Computed values

formula & symmetry & system & theory & remark & result \\
\hline
amorphous-phase Si$_{3}$N$_{4}$ & - & reaction Si-N + H2S → Si-SH + H-N of one molecule with one Si-N bond, scission of a representative 1.74 Å bond, with 4 N around the attacked silicon and 3 Si around the leaving nitrogen, whose other bonds lie 109° and 130° from it & r²SCAN+rVV10 & a learned potential made the glass; other bonds change too; the attacked bond doesn't fully break & zero-point energy (ZPE) contribution to the transition state energy, referenced to the isolated molecule and the empty glass 0.05 eV; ZPVE contribution to the reaction energy ΔE$_{r}$ (w.r.t. the gas-phase reactant and guest-free glass) 0.20 eV \\
fluorinated monoclinic HfO$_{2}$($\bar{1}$11) surface with 18.3 F atoms per nm² & - & one impact of a neutral 15 eV Ar atom, incident along the normal, on a line that passes 1.14 Å from F 1.0 Å above the top and 1.30 Å from Hf 0.5 Å below the top, slab at 0 K & PBEsol on r²SCAN geometries & not checked against measurements; one trajectory, not a mean; too near zero to tell its sign & net energy change of the relaxed slab plus any departed species at rest, relative to the pristine slab and the free projectile 0.00 eV \\
diamond cubic Si & - & H$_\text{i}$–Fe$_\text{i}$ pair, charge 0, spin 3/2, about Cs symmetry, nucleus: H with 1 Si at 1.58 Å, part of the defect, 3.47 Å from the atom with the most spin & HSE06 & - & eigenvalue of A(¹H) closest to zero 4.99 MHz; ¹H hyperfine parameter A$_{2}$ (principal values ordered by magnitude) 5.04 MHz; ¹H A-tensor principal component of greatest magnitude 9.94 MHz \\
zinc- and titanium-codoped wurtzite GaN, with 8.33% and 8.33% of cation sites occupied, respectively & - & (0001) film, biaxial strain ε = +2%, one quasi-random cation arrangement in a Ga$_{40}$Zn$_{4}$Ti$_{4}$N$_{48}$ cell & r²SCAN+rVV10 & - & mean q$_{B}$(Ga) 1.66 e; mean q$_{B}$(Zn) 1.12 e; mean q$_{B}$(Ti) 2.05 e; mean q$_{B}$(N) -1.65 e \\
ytterbium substituting for aluminum at the 180-degree domain wall on (21$\bar{3}$0) in wurtzite AlN & - & IDB* inversion domain boundary, kinks every 2½ unit cells, wall step by motion of these kinks, defect charge 0, 1 defect per 82 Å² of wall & PBEsol on r²SCAN+rVV10 geometries & not checked against measurements & energy barrier for the DW to step through the point defect, easy direction of motion 0.741 eV; harder-direction activation barrier for a domain-wall step across the defect 0.766 eV; overall energy barrier for the domain wall to pass the defect, easier direction 1.058 eV; overall barrier to wall passage through the defect, higher-barrier direction 1.082 eV; ΔE‡ for motion of the undefected domain wall, same area of wall 0.940 eV \\
InGaZnO$_{4}$ (amorphous, quench rate = 3 K/ps) & - & O atom (bonded to 1 In and 3 Ga; 3.67 Å from the defect) at interstitial H (charge -1; as a hydroxyl; nearest metals Ga at 2.4 Å, Zn at 2.5 Å, Zn at 2.9 Å, Zn at 2.9 Å and Ga at 3.1 Å) & HSE06 on r²SCAN geometries & such values missed their lab check; a learned potential made the glass; metals trap two of the electrons, and in HSE06 such forms are almost never as stable as charge +1 & ¹⁷O quadrupole coupling constant (C_Q) -3.41 MHz \\
α-quartz SiO2(0001) with 9.7 F per nm² & - & etch step (*O)2SiF2 + ClF3(g) → (*O)SiF3 + *OClF2 (ClF3 breaking the Si-O back bond), 1.44 nm² surface cell & r²SCAN+rVV10 & not checked against measurements & pre-reaction adsorption energy, negative for a bound state -0.32 eV \\
gas-phase reaction PdOF⁻ → PdF + O⁻ & - & - & ωB97M-V//ωB97X-D3(BJ) & not checked against measurements; unsure, as CCSD(T) disagrees & reaction energy for dissociation at 0 K 4.02 eV \\
monoclinic P21/c ZrO$_{2}$ with 6.25% cation-site Mg doping and 3.12% of O sites vacant for charge compensation & - & ε$_{xx}$ = ε$_{yy}$ = -2% referred to the polar phase's (001) plane, this phase's own lowest-energy orientation, one SQS realization, Zr$_{30}$Mg$_{2}$O$_{62}$ & r2SCAN & not checked against measurements & tr(ε^S)/3 (static, relative) 18.3; out-of-plane static dielectric constant (constant strain, long axis parallel to the film normal, twofold axis perpendicular to it) 16.2; mean electronic dielectric constant 4.72; ε$_{min}$^S (static, smallest principal value) 16.1; intermediate principal low-frequency dielectric constant at constant strain, ionic plus electronic 19.3; highest principal static k value at fixed strain 19.6 \\
P42/nmc-phase HfO$_{2}$ whose cation sites are 3.12% Ba and whose O sites are 1.56% vacant, the vacancies compensating the dopant & - & ε$_{xx}$ = ε$_{yy}$ = -2% referred to the polar phase's (001) plane, this phase's own lowest-energy orientation, one SQS realization, Hf$_{31}$BaO$_{63}$ & r²SCAN+rVV10 & the tetragonal cell is distorted, and is tetragonal only on average & mass density ρ 10.595 g/cc; effective polar phonon frequency 255 cm^-1 \\
CH$_{3}$C adsorbate on the Si termination of hexagonal MoSi$_{2}$(10$\bar{1}$1) & - & - & optB88-vdW//rev-vdW-DF2 & the same calculation in rev-vdW-DF2 missed its lab check & reaction energy of formation from gaseous CH$_{4}$ and gaseous H$_{2}$ 1.65 eV \\
clean Ru(0001) surface & - & reaction Ru(tmm)(CO)3 → Ru(tmm)(CO)2* + CO* (Ru(tmm)(CO)3 = tricarbonyl(trimethylenemethane)ruthenium) at a full inhibitor layer of HCOOH (bound by HCOOH → CHO2* + ½ H2; 7.6 per nm²), at a gas pressure of 10 Pa, in a 1.57 nm² simulation cell & transition-state theory on rev-vdW-DF2//r²SCAN+rVV10 & not checked against measurements; the inhibitors move aside, over an unknown barrier; with estimated vibrations & log10 of the net rate per site in s⁻¹ at 150 °C, for this reaction in the absence of competing ones -23.0; log10 of the net rate per site in s⁻¹ at 250 °C, for this reaction in the absence of competing ones -18.9; log10 of the net rate per site in s⁻¹ at 350 °C, for this reaction in the absence of competing ones -16.3 \\
gaseous SiHBrI2 & - & name: bromodiiodosilane & ωB97M-V//ωB97X-D3(BJ) & not checked against measurements & adiabatic IP (cation undergoes rearrangement) 9.33 eV; vertical electron affinity 0.08 eV; adiabatic EA 1.36 eV; VDE of the anion 2.66 eV \\
F-43m GaAs host with nitrogen incorporated at 3.12% of the arsenic lattice positions (6.9×10²⁰ cm⁻³) & - & neutral dopants on a regular lattice, r2SCAN cell of the dopant-free crystal, SOC off & LAK on r²SCAN geometries & not checked against measurements & VBM shift upon doping, with host-core alignment -0.032 eV; spectral weight P$_{Km}$(k) of the valence band edge state 95 %; percentage contribution of nitrogen to the valence band maximum (VBM) 1.3 % \\
GaN(10$\bar{1}$0)-supported Ir_4 cluster (bare support) & - & not reacted with the substrate & PBEsol & the same calculation in r2SCAN+rVV10 missed its lab check; a larger cell may hold a lower, longer shape; the flat form isn't level & energy of the heaped or upright form less the flat-lying form 0.28 eV \\
cubic PdAsS & P2$_{1}$3, #198 & r2SCAN-optimized geometry & r²SCAN + Boltzmann transport with a constant mean free path & not checked against measurements & transverse Lorentz-force magnetoresistance Δρ/ρ (mean over three axes, B × MFP = 100 T nm) 2.2 %; transverse Lorentz-force magnetoresistance Δρ/ρ (mean over three axes, B × MFP = 1000 T nm) 59 %; orbital contribution to the longitudinal magnetoresistance at Bλ = 100 T nm, averaged over x, y and z 0.73 %; orbital contribution to the longitudinal magnetoresistance at Bλ = 1000 T nm, averaged over x, y and z 14 % \\
the aqueous conversion of [Pb(NH3)3(H2O)2]²⁺ (roughly square pyramidal, singlet) to [Pb(NH3)3(H2O)]²⁺ (seesaw, singlet) & - & balanced by liquid water & r²SCAN-D4/SMD//B3LYP-D4 with no outer waters & not checked against measurements & ΔG⦵ at 25 °C -4.2 kJ mol⁻¹ \\
the reaction cyclo[C(CHCH3)CHCHCHCH]* → cyclo[C(CHCH3)CCHCHCH]* + H* on Ni/Si-terminated NiSi(111) & - & - & optB88-vdW//rev-vdW-DF2 & not checked against measurements & reaction energy with each species adsorbed separately -0.24 eV \\
amorphous InGaZnO_x (In/Ga/Zn molar ratio 2/1/2) & - & O atom (neighbours Zn at 1.97 Å (which has 4 O), Ga at 2.02 Å (5 O), In at 2.13 Å (5 O), In at 2.17 Å (4 O); 3.69 Å from the defect) at an O vacancy (charge +1; the missing O was bonded to 2 In and 2 Zn; nearest metals In at 2.3 Å, In at 2.3 Å, Zn at 2.7 Å, Zn at 3.1 Å and In at 3.7 Å) & r2SCAN & a learned potential made the glass; it may ionize in a larger cell; this form is never the stable one in HSE06 & s-orbital spin population in the atom's PAW sphere 0.005 electrons; spin-up minus spin-down p occupancy of the atom's PAW sphere 0.026 electrons \\
polar o-ZrO$_{2}$ co-doped on the cation sublattice with Sc (3.12%) and Nb (3.12%) & - & fully relaxed at zero stress, one Zr$_{30}$ScNbO$_{64}$ special quasirandom structure, uniform switching path that exchanges the polar and spacer layers & HSE06 on r²SCAN+rVV10 geometries & not checked against measurements; may be too low, as this method's own top may lie elsewhere; another path to the same state is lower & energy barrier for polarization reversal 44.1 meV per formula unit \\
gas-phase reaction Rh(C2H4)2Cp → Rh(C2H4)Cp + C2H4 & - & - & a collision-limit estimate on CCSD(T)//PBE0-D3(BJ) with Lindemann falloff & not checked against measurements & log₁₀ k$_{ub}$ (s⁻¹), upper bound at T = 300 °C and p(N$_{2}$) = 100 Pa 2.4 \\
V_O near the m-HfO$_{2}$(001)/a-SiO$_{2}$ interface & - & 2.2 Å into the amorphous SiO2 from interface 1, total charge 0, reaction: Si-Si + H2 → Si-H + H-Si & r2SCAN & one path at one site in one model; a route with other bond changes is lower; an end point may not be fully relaxed; may include a change elsewhere in the stack; the path dips below its end; only H's modes are counted, with one too many at the saddle; not checked against measurements & zero-point energy correction to the forward activation energy, with hydrogen 0.036 eV; zero-point vibrational energy (ZPVE) correction to the forward barrier height, deuterium case 0.025 eV; ZPVE correction to the reverse reaction barrier with H -0.133 eV; ΔZPE‡_rev (D) -0.094 eV; reaction ZPE change, products minus reactants, with ¹H 0.169 eV; difference in zero-point energy between products and reactants, with deuterium 0.120 eV \\
FeF$_{2}$(CO)⁻ + CO⁺ ion-pair channel of gas-phase FeF$_{2}$(CO)$_{2}$ under electron impact & - & - & B2GP-PLYP-D3(BJ)//ωB97X-D3(BJ) & not checked against measurements & E$_{th}$ (thermochemical, 0 K) 13.20 eV \\
cubic LiRuGa$_{2}$ & Fm$\bar{3}$m, #225 & r2SCAN-optimized geometry & r²SCAN + Boltzmann transport with a constant mean free path & this method missed its lab check; the mean Hall coefficient's sign depends on the scattering that is assumed & ordinary low-field Hall coefficient R$_{H}$ at 295 K (negative for electrons) -0.512 ×10⁻¹⁰ m³/C \\